Simulation summary

crystal, system, functional, EB(Al 2p3/2) − EB(substrate Al 2p3/2) [eV], initial-state Al 2p3/2 chemical shift referenced to the substrate signal [eV], relaxation contribution to the Al 2p3/2 chemical shift with respect to the substrate peak [eV]
bare α-Al2O3(0001), "surface Al atom (bonded to 3 O, and to N of the adsorbate; 0.3 Å above the adsorbate-free surface's top heavy atom) beside intact adsorbed HNMe2, coverage 0.73 per nm²", r2SCAN ΔSCF on r2SCAN+rVV10 geometries, -0.51, -0.86, 0.35